atomic nitrogen occupying a subsurface interstice of the stepped Ir(211) facet (least strongly bound atom of the N adlayer (5.5 nm⁻², 4 per cell), lowest-energy site at a depth of 2.15 to 4.3 Å, other adatoms remaining on the surface) was studied in RPBE on rescaled rev-vdW-DF2 geometries (remark: the same calculation in rev-vdW-DF2 missed its lab check on pure metals; reference state: metastable, as a structure with two adatoms bonded lies lower), where its energy referenced to nitrogen adsorbed on the surface equals 2.66 eV. Within RPBE on rescaled rev-vdW-DF2 geometries, Si-terminated C49-TiSi2(021) with subsurface interstitial N (axes a < c < b, the most weakly bound atom of an adsorbed layer of 9.8 N atoms/nm² (8 per cell), with the others left on the surface, most stable site up to 2.37 Å deep) (remark: the same calculation in rev-vdW-DF2 missed its lab check on pure metals; the real surface would probably be partly covered by its own adatoms; the layer reconstructs the surface, and other reconstructions may be lower; a whole plane shifted sideways, so it may depend on the slab's size; reference state: metastable, as a structure with one of the layer's atoms under the surface lies lower) is found to have an energy referenced to nitrogen adsorbed on the surface of -0.22 eV.